Crystal  Symmetry  Case  Theory  Remark  Result
nickel monosilicide (NiSi)  No. 62  defect complex of Al_Si with off-centre C_Ni, isostructural with MnP, 96 atomic sites per supercell  RPBE on rescaled r²SCAN geometries  not checked against measurements; may include binding to the vacancy beside C; the interaction reaches far, so further shells and periodic images may matter  binding energy E_b in the most energetically favorable arrangement identified (positive values indicate attraction) 0.257 eV
aqueous oxidation of the Ge-Ge bond of GeH3-GeH3 (a cluster model of germanium) by peracetic acid  -  single-step oxidation in 1 M etchant, 3 extra water molecules treated explicitly  ωB97M-V/SMD//B3LYP-D4  this method missed its lab check; probably too high, as this functional overestimates saddles with a long O-O bond  Gibbs energy of the transition state relative to the separated reactants (2 Ge-O bonds form, Ge-Ge breaks, O-O breaks and H transfer, 25 °C) 153.6 kJ/mol
vacant O site near the amorphous SiO2/monolayer MoS2 interface  -  4.5 Å into the amorphous SiO2 from interface 1, total charge +1, reaction: Si-H-Si → Si-Si + H on a nearby anion  r²SCAN+rVV10 + harmonic transition-state theory  one path at one site in one model; the products have a lower arrangement; only H's modes are counted; no tunnelling; not checked against measurements  reverse-rate isotope ratio, H over D, at T = 125 °C 3.9; reverse-rate isotope ratio, H over D, at T = 400 °C 2.3
amorphous In-Ga-Zn oxide (In:Ga:Zn = 1:4:1)  -  O atom (bonded to 1 Ga and 2 Zn; to 2 Ga and 2 Zn without the defect; 3.01 Å from the defect) at an O vacancy holding two H (charge 0; as two H on metals; the missing O was bonded to 1 In, 1 Ga and 2 Zn; nearest metals Zn at 1.9 Å, Zn at 2.0 Å, In at 2.2 Å, Ga at 2.3 Å and Ga at 3.6 Å)  LAK on r²SCAN geometries  such values missed their lab check; a learned potential made the glass; includes a lasting rearrangement of the glass  ¹⁷O quadrupolar coupling constant C_Q -2.14 MHz
NO on mono-Cl-terminated Ge(100)-(2×1), both dimer atoms carrying one Cl each  -  non-dissociative adsorption, θ = 0.78 nm⁻²  RPBE-D3//r²SCAN+rVV10  not checked against measurements; at best metastable, as a reacted form is lower in r2SCAN+rVV10  E_slab+ads − E_slab − E_ads,free 0.02 eV
the reaction NH2* + O* → NH* + OH* on Ir(100)  -  -  RPBE//rev-vdW-DF2  a lower minimum lies just before the saddle  activation barrier from reactants adsorbed at infinite separation 0.36 eV
niobium arsenide (NbAs)  No. 109  suspended (112)-oriented film, 0.68 nm in thickness,, 6-atomic-layer slab with inequivalent surfaces, ordered Cl overlayer adsorbed on the Nb-terminated top at a coverage of 3.2 atoms nm⁻², current in the [1-10] direction at 300 K  RPBE on rescaled r²SCAN geometries  not checked against measurements; functionals differ widely on its moments; very sensitive to the Fermi level; for the clean film: very sensitive to the Fermi level  ballistic conductance relative to the clean film along the same crystal direction 1.37
2H-aluminum nitride  -  W incorporated on the Al sublattice, charge 0, spin 3/2, about Cs symmetry, nucleus: Al with 4 N at 1.86 to 1.90 Å, 3.31 Å from the atom with the most spin, mean of 2 alike  PBEsol on HSE06 geometries  the ground state is unsure  ²⁷Al C_Q 2.20 MHz; Voronoi spin population of the atom 0.017 electrons
clean AlAs(001)-c(4×4)β  -  reaction Ga(C2H5)3(g) → Ga(C2H5)2* + C2H5* (dissociative adsorption) at the two atoms of one dimer (bare As and bare As), the dimer is the middle one of its block, 1.28 nm² cell  RPBE//r²SCAN+rVV10  not checked against measurements; other bonds change too  E_rxn (product vs. separated reactants) 1.12 eV
Re_5 adsorbed on C54-phase TiSi2(001), clean surface  -  lowest-energy structure lying parallel to the surface  r²SCAN+rVV10  the thin slab distorts; the surface is metastable, as it has a lower form  min. d(Re–Re), intracluster 2.43 Å; shortest distance to a surface Si atom 2.33 Å; cluster net charge from Bader analysis -2.73 e; Σm_Hirshfeld over the cluster atoms (spin only) 1.7 μB; cluster–support adhesion energy, E_adh (gas-phase cluster fixed in the adsorbed geometry as reference, positive for binding) 18.65 eV
the reaction SiIN(C(CH3)(NCH(CH3)2))(CH(CH3)2)* → iPr-amd* + SiI* on Co/Si-terminated CoSi2(110)  -  iPr-amd: N,N'-diisopropylacetamidinate  rev-vdW-DF2  this method missed its lab check; no saddle, as the path falls straight to the products  energy of the highest point on the proposed path relative to the adsorbed reactant 0.23 eV
the reaction Pt(CH3)3(Cp)* → Pt(CH3)2(Cp)* + CH3* on Si-terminated PtSi(011) (axes b < a < c) precovered with 17.7 Pt per nm²  -  1.58 nm² cell  r²SCAN+rVV10//rev-vdW-DF2  the same calculation in rev-vdW-DF2 missed its lab check on clean surfaces' barriers; the barrier may be far too high, as the path may not begin at the reactant's lowest pose  E_TS − E(gas-phase reactant) -1.21 eV
amorphous InGaZnO4 quenched at 270 K/ps  -  O atom (bonded to 1 In, 2 Ga and 1 Zn; 3.34 Å from the defect) at an O vacancy with one H 2.7 Å away (charge -1; as H on metal; the missing O was bonded to 1 In, 1 Ga and 1 Zn; the metals nearest to the vacant site are In at 1.3 Å, Ga at 1.6 Å, Zn at 2.7 Å, In at 3.1 Å and Ga at 3.4 Å)  LAK on r²SCAN geometries  such values missed their lab check; a learned potential made the glass; metals trap two of the electrons, and in HSE06 such forms are almost never as stable as charge +1  ¹⁷O quadrupolar coupling constant C_Q -1.50 MHz
gaseous SiMe2F(NHSiMe3)  -  name: fluorodimethyl(trimethylsilylamino)silane  G0W0@ωB97X-D3(BJ)//ωB97X-D3(BJ)  -  electron binding energy of occupied level 1, numbered downward from the highest with degenerate levels taken together 9.7 eV; electron binding energy of occupied level 2, numbered downward from the highest with degenerate levels taken together 10.9 eV; electron binding energy of occupied level 3, numbered downward from the highest with degenerate levels taken together 11.1 eV; electron binding energy of occupied level 4, numbered downward from the highest with degenerate levels taken together 11.4 eV; electron binding energy of occupied level 5, numbered downward from the highest with degenerate levels taken together 12.0 eV; electron binding energy of occupied level 6, numbered downward from the highest with degenerate levels taken together 13.3 eV
atomic H on Al(CH3)-precovered (4.0 nm⁻²) Al/Rh-terminated RhAl(110)  -  lateral cell area: 1.01 nm²  rev-vdW-DF2  this method missed its lab check on clean surfaces  energy of formation from H2(g) -0.40 eV; coverage-induced change in adsorption energy from the clean surface (positive if weaker) 0.09 eV
(101)-oriented alpha-cristobalite SiO2 with 4.9 Q3 Si-OH surface sites per nm²  -  band of the O-H stretch of hydrogen-bonded OH bonded to Si (2 modes per cell) at the reacting site after the step O-MoCl4* + N2H4 → O-MoCl3(NHNH2)* + HCl (earlier: MoCl5 binds at O-H and loses Cl as HCl), A_cell = 1.6 nm²  r²SCAN+rVV10  the product may have lower forms  average bond length for the stretching mode 0.973 Å; Cartesian force constant of the bonded pair projected onto the bond axis 44.0 eV/Å²; H···Cl hydrogen-bond length 2.28 Å
β-gallium oxide  -  Li incorporated on the Ga sublattice paired with Sn incorporated on the Ga sublattice, lowest formation energy configuration for each q  DD-r²SCAN  not checked against measurements  relaxation volume ΔV_rel of the +1 charge state, Fermi energy at the valence band edge 8.7 Å³; ΔV_rel (q = +1, E_F = E_C) 15.9 Å³
aluminum substituted on the hafnium site at the 180° domain wall on (010) in ferroelectric Pca2_1 HfO2  -  tetragonal pattern kept, polar layers in register, +1% biaxial strain across the polar axis, charge -1, defect at (0, 0, 0) of the non-polar parent cell, one defect per 53 Å² of wall, wall moving with O staying in its cation tetrahedron  HSE06 on r²SCAN+rVV10 geometries  not checked against measurements  clean-wall barrier for an equal wall area 0.318 eV
molybdenum disilicide (MoSi2)  No. 139  Ir diffusion by exchange with a vacancy, Ir substituting for Si together with an Si vacancy as the initial state, whose lowest-energy solute-vacancy complex places Ir on an Mo site  r2SCAN  this method missed its lab check; may not be converged with the cell's size; an upper bound  diffusion activation energy at constant vacancy concentration -0.01 eV
amorphous 2:3:1 indium-gallium-zinc oxide  -  O atom (bonded to 2 In and 1 Ga; 3.56 Å from the defect) at interstitial H (charge -1; as H on metal; nearest metals Zn at 1.7 Å, Ga at 2.0 Å, In at 2.2 Å, In at 2.3 Å and Zn at 2.9 Å)  r2SCAN  such values missed their lab check; a learned potential made the glass; usually not the lowest form at this charge  ¹⁷O quadrupolar coupling constant C_Q 3.68 MHz; asymmetry parameter η of the electric field gradient tensor 0.26
zinc-blende GaAs  F-43m  B on Ga's site next to Ga on As's site, charge -1, spin 1/2, about Cs symmetry, nucleus: Ga with 1 B at 2.12 Å and 3 Ga at 2.43 to 2.54 Å, part of the defect and with the most spin  PBEsol on HSE06 geometries  the isotropic part lacks core polarization  ⁶⁹Ga isotropic hyperfine coupling 3.38 MHz; anisotropic part (A∥ − a_iso)/2 of the ⁶⁹Ga hyperfine interaction 55.0 MHz
4H-SiC  P63mc  O on C's site next to S on C's site, 4H polytype, charge 0, on the C site with 4 Si at 1.89 Å and the C site with 4 Si at 1.88 to 1.90 Å, atom: O with 2 Si at 1.62 to 1.67 Å, part of the defect  HSE06 ΔSCF on r²SCAN geometries  such values missed their lab check  O 1s BE shift referenced to the oxygen-on-carbon defect with charge +2 -3.46 eV
Zn/F co-substituted anatase TiO2 with 1 Zn on the Ti sublattice and 2 F on the O sublattice per 16 f.u.  -  lowest in energy of the arrangements tried, relaxed to σ_ij = 0, P-4m2 space group, indexed on the ideal anatase cell with a ≤ b  PBEsol  not checked against measurements  cell parameter a 3.784 Å; lattice constant b 3.784 Å; unit-cell dimension c 9.563 Å; formula-unit volume 34.23 Å³
amorphous In-Zn oxide (In:Zn = 5:1)  -  O atom (bonded to 4 In at 2.14 to 2.19 Å), defect-free, quenched sample 5  r2SCAN  such values missed their lab check; a learned potential made the glass  ¹⁷O quadrupolar coupling constant C_Q 1.46 MHz; asymmetry parameter η of the electric field gradient tensor 0.74
CuAl  No. 12  N interstitial defect paired with an Al vacancy defect, vacant Al 4i site, closest neighbor Cu (2.43 Å), cell angle β = 125°  LAK + defect scattering theory  not checked against measurements; less reliable, as a host atom has left its site; probably only metastable against splitting into two defects  orientationally averaged specific residual resistivity (dilute limit) 25.1 μΩ cm per at.%
interstitial O near the interface of SiO2 on Si(110)  -  4.8 Å into the amorphous SiO2 from interface 1, bonded to 2 Si at charge 0, bonded to 2 Si at charge -2  HSE06  one site in one model; the defect moves or rebonds away from this site; its depth differs with its charge; this method missed its lab check  isotropic HFCC (17O) of the atom with the largest spin population, charge state -1 -18.0 MHz
wurtzite GaN  P63mc  Ru on Ga's site, charge 0, spin 1/2, about Cs symmetry, nucleus: N with 3 Ga at 1.91 to 1.95 Å and 1 Ru at 2.03 Å, 2.03 Å from the atom with the most spin, mean of 2 alike  DD-PBE0 on HSE06 geometries  -  a_iso(¹⁴N) 13.8 MHz; ¹⁴N anisotropic hyperfine constant b (A∥ = a + 2b) 4.35 MHz; e²Qq/h (¹⁴N) -0.60 MHz; Voronoi spin population of the atom 0.075 electrons
amorphous 1:3:6 indium-gallium-zinc oxide  -  O atom (bonded to 1 In, 1 Ga and 2 Zn; 2.80 Å from the defect) at interstitial H (charge +1; as a hydroxyl; nearest metals Ga at 2.4 Å, Ga at 2.5 Å, Zn at 2.6 Å, Zn at 2.7 Å and Ga at 2.9 Å)  r2SCAN  such values missed their lab check; a learned potential made the glass  ¹⁷O quadrupolar coupling constant C_Q -2.08 MHz; asymmetry parameter η of the electric field gradient tensor 0.49
zinc telluride (ZnTe)  No. 216  Cl incorporated on the Te sublattice, charge +1, C3v symmetry, atom: the defect's Cl, with 3 Zn as neighbours  r2SCAN  -  largest eigenvalue of the on-site force-constant matrix (all other atoms held fixed) 2.00 eV/Å²; on-site force constant along the intermediate principal axis (all other atoms fixed) 1.97 eV/Å²; smallest eigenvalue of the on-site force-constant matrix with all other atoms held fixed 1.46 eV/Å²
HZO (HfZrO4)  No. 7  native O interstitial, net spin moment: 0 μB for charge +2, 1 μB for charge +1, metastable defect configuration for charge +2  HISS  a lower electronic state was found; one charge is never the lowest (negative U); one vibration describes it poorly; from an extrapolated curve; such barriers missed their lab check, and real ones can be far lower  classical thermal barrier for electron capture from the 1D configuration-coordinate model, starting charge state +2 0.06 eV
aqueous-phase scission of the tin–oxygen bond in Sn(OH)3-OSn(OH)3 (a molecular model for SnO2) by H3PO4  -  plus 2 explicit H2O, etchant conc. 1 M, route beginning with attachment of the incoming group to the metal  LC-ωPBE-D3(BJ)/SMD//B3LYP-D4  this method missed its lab check; the change with temperature is unreliable; rough, as its top isn't a saddle; the metal has fewer neighbors than in many solids, so may react far more easily than its film; the metal may hold too few waters; ωB97M-V's barriers on metals are below measured ones; forms with a further bridge, which can be much lower, were left out  log10 k (Eyring, per bond, k in s⁻¹, 80 °C, 1 M etchant) 5.4; log10 k (Eyring, per bond, k in s⁻¹, 160 °C, 1 M etchant) 6.9
first intermediate in the aqueous cleavage of the Si-C bond of SiF3-CH2F (a cluster model of a low-k film, as made or after a plasma) by F⁻  -  3 further explicit waters, etchant at 1 mol/L, associative path; at this point: adduct  ωB97M-V/SMD//B3LYP-D4  -  Si-C WBO (bond to leaving group) 0.73; IAO-derived charge of the silicon center 1.95 e; charge of the departing C atom in the intrinsic atomic orbital basis -0.40 e